Computed values

HfWN₂ in P6̄m2, #187, -1.5% [11̄00] uniaxial strain
functional: DFT (PBEsol)
electronic DOS in a window of about ±0.2 eV centered on the Fermi energy: 0.391 states/eV per atom
strain energy per atom: 2.158 meV atom⁻¹
tension-positive uniaxial stress: -3.921 GPa

ordered ZrI₁.₅Br₁.₅ in Pm, #6, under an applied pressure of 0.5 GPa
functional: PBE+D3(BJ)
calculated energy band gap: 0.00 eV

MnS in R3̄m, #166
functional: PW91
maximum site-projected spin moment: 4.081 μB
measured: MnS (α, Fm-3m): ordered moment = 5 μB (for Mn, 4.2 K)

NiCuAl in P3m1, #156, biaxial ε∥ = +2.4%, (101̄0) plane
functional: EAM (force field)
strain energy per atom: 4.962 meV atom⁻¹
average in-plane stress (tensile positive): 2.547 GPa

cubic LaAlO3 in Pm-3m, +1.5% biaxial strain in the (111) plane
functional: DFT (PBEsol)
remark: without LO-TO splitting
highest optical phonon frequency at Γ: 666 cm⁻¹

ordered Ba₀.₅Sr₀.₅Ga₄ in C2/m, #12, +2% [100] uniaxial strain
functional: RPBE
mean atomic volume: 24.0 A^3/atom

ordered AlTe₀.₅Se₀.₅ in P6̄m2, #187
functional: rev-vdW-DF2
mean atomic volume: 28.2 A^3/atom

w-BN in P63mc, -1.5% uniaxial strain along [0001]
functional: DFT (r2SCAN)
CBM effective mass: 0.40 m_0